DFT results

## gaseous Ti(NHMe)(NMe2)3⁻, doublet, anion of: tris(dimethylamido)(methylamido)titanium
ωB97X-D3(BJ) results
Hirshfeld charge q(Ti): 0.42 e
Hirshfeld charge on the methylamide ligand: -0.33 e
net Hirshfeld charge of each dimethylamido group: -0.36 e
net Hirshfeld spin population at the Ti site: 0.88
Hirshfeld α−β population summed over the NHMe ligand: 0.03
Hirshfeld spin on each dimethylamide ligand: 0.03